First-principles data

- SiBr2I2_ads → SiBrI2_ads + Br_ads on silicon-terminated tetragonal MoSi2(112): r2SCAN+rVV10//rev-vdW-DF2 (remark: the same calculation in rev-vdW-DF2 missed its lab check; an adsorbate has partly split; the barrier may be far too high, as the path may not begin at the reactant's lowest pose; the saddle is mainly another motion than the bond's breaking) Ea from the adsorbed reactant 1.42 eV
- gas-phase dissociative ionization e⁻ + Ag(MeCp) → Ag⁺ + MeCp + 2 e⁻: PBE0-D3(BJ)//ωB97X-D3(BJ) (remark: not checked against measurements) thermochemical reaction threshold ΔE(0 K) 8.97 eV
- conversion of adsorbed MoO2(NH3)Cl to adsorbed MoO2(HCl)(NH2) on Mo/N-terminated β-Mo2N(001): harmonic transition-state theory on optB88-vdW//rev-vdW-DF2 (remark: the same calculation in rev-vdW-DF2 missed its lab check on barriers; a bond is so stretched that an adsorbate may be little more than its pieces; only an estimate, as no saddle converged) log10 kr (s⁻¹) for the reverse reaction at 300 °C 11.9
- bixbyite indium oxide [Ia-3], complex of nitrogen at the oxygen position and silicon at the indium position (N_O–Si_In), charge +3, spin 1/2, on the In site with 6 O at a mean 2.19 Å, about C1 symmetry, nucleus: In with 5 O at 2.09 to 2.31 Å, 3.56 Å from the atom with the most spin: HSE (remark: the sign means little, as η is near 1) CQ(¹¹⁵In) 216 MHz, ηQ 0.92
- alpha-gallium oxide [R-3c], silicon at the oxygen position (Si_O): r2SCAN with HSE06 band edges (remark: a charge may not be stable; a further charge may be stable) minimum stable charge q_min -2 e
- gas-phase dissociation WF5(NEt2)⁺ → WF5 + NEt2⁺ (rearranged): ωB97M-V//ωB97X-D3(BJ) (remark: not checked against measurements; the ion is at best metastable) fragmentation energy at 0 K -0.92 eV
- planar-constrained hexagonal h-AlN with 25% of the cations replaced by Ca and 25% by Ti, stress-free, one quasi-random Al24Ca12Ti12N48 cell: r2SCAN+rVV10 (remark: not checked against measurements) a-axis length 3.505 Å, unit-cell dimension along the c axis 4.385 Å
- bare Ru(0001) slab, surface Ru atom (bonded to 9 Ru, and to 2 C of the adsorbate; 0.1 Å above the adsorbate-free surface's top heavy atom) beside intact adsorbed hexafluoroacetylacetone (enol), coverage 0.99 per nm²: r2SCAN ΔSCF on r2SCAN+rVV10 geometries (remark: its lab check passed, but had no case like this) Ru 3d5/2 core-level binding energy (CLBE, Fermi-level reference, aligned to one measured peak) 279.70 eV, Ru 3d5/2 BE shift from the substrate signal -0.30 eV, initial-state contribution to the substrate-referenced ruthenium 3d5/2 binding-energy shift -0.37 eV, final-state component of the Ru 3d5/2 CLS (referenced to the substrate line) 0.07 eV